Calculated properties

PBEsol+DMFT gives CaTi2Ir2 (I4/mmm, tetragonal) (2.5 GPa) a largest lasting moment of a d shell in the paramagnet of 0.131 μB, a largest instantaneous moment of a d shell of 1.590 μB and a mass enhancement of the quasiparticles of 1.116.
PBEsol+DMFT predicts that IrRh3In4 (Im-3m, cubic) has a largest lasting moment of a d shell in the paramagnet of 0.077 μB, a largest instantaneous moment of a d shell of 1.130 μB and a mass enhancement of the quasiparticles of 1.100.
PBEsol+DMFT gives La2RuZn3 (R-3m) a largest lasting moment of a d shell in the paramagnet of 0.129 μB, a largest instantaneous moment of a d shell of 1.488 μB and a mass enhancement of the quasiparticles of 1.062.
PBEsol+DMFT gives VZrCrRu (P4mm) a largest lasting moment of a d shell in the paramagnet of 0.596 μB, a largest instantaneous moment of a d shell of 2.125 μB and a mass enhancement of the quasiparticles of 1.433.